crystal & system & method & remark & result \\
\hline
AlH$_3$(N(CH$_3$)$_3$)* → AlH$_3$* + N(CH$_3$)$_3$* on Ru(0001) precovered with 9.8 O per nm² & supercell area of 1.02 nm² & harmonic transition-state theory on optB88-vdW//rev-vdW-DF2 & the same calculation in rev-vdW-DF2 missed its lab check on clean surfaces' barriers; the barrier may be too high, as the path starts above the reactants' lowest state; any barrier to entering the layer is left out; may be too fast, as any rise to the separated fragments isn't counted & log₁₀ of the reaction probability per gas-surface collision at 300 °C, without blocking by the layer 0.0 \\
otherwise clean GaSb(110) & reaction AsH2* → AsH* + H* (decomposition of an adsorbed fragment; the group's H moves to a surface Sb atom that is three or more bonds from its site, and its As atom bonds to a surface Ga atom that is two bonds from its site) at two bonded surface atoms (Ga-AsH2 and Sb-H), 1.58 nm² cell & r2SCAN+rVV10 & the surface rearranged as it relaxed & H–Sb distance for the bond formed in the reaction, in the product 1.70 angstrom; As–Ga distance for the bond formed in the reaction, in the product 2.43 angstrom \\
bare, unpassivated ($\bar{1}$11) surface of the monoclinic polymorph of HfO$_2$ & surface Hf atom (bonded to 6 O, and to Cl of the adsorbate; 1.4 Å below the adsorbate-free surface's top heavy atom) beside intact adsorbed Cl2, coverage 0.76 × 10¹⁴ cm⁻² & PBEsol ΔSCF on r2SCAN+rVV10 geometries & its lab check passed, but had no case like this; its calibration, in a metal, may not carry over; at best metastable, as a reacted form is lower; less sure for a transition metal in a compound & Hf 4f7/2 BE (vs. E$_{vac}$ of the adsorbate-free surface, one-point calibration to experiment) 21.28 eV \\
α-cristobalite SiO$_2$(101) slab bearing 4.9 single silanols (≡Si-OH) per square nanometer of surface & band of the O-H stretch of weakly hydrogen-bonded OH bonded to Si (one mode per cell) at the reacting site after the step O-H* + Mo(NMe2)4 → O-Mo(NMe2)3* + HNMe2, 1.6 nm² surface cell & r2SCAN+rVV10 & not checked against measurements; the product may have lower forms & IR band intensity per simulation cell (electric field along the surface normal) 0.1 km/mol \\